HISS gives a Si vacancy with added 4 H near the interface of SiO2 on the polar faces of 4H-SiC (0.7 Å into the 4H-SiC from interface 1, the Si face, (0001), of 4H-SiC against SiO2) (remark: one site in one model; a metastable level in HSE06; the defect moves or rebonds away from this site; includes a wider rearrangement of the stack; its depth differs with its charge; the same calculation in HSE06 missed its lab check) a transition level above valence band of 4H-SiC (+4/+3) of 0.13 eV.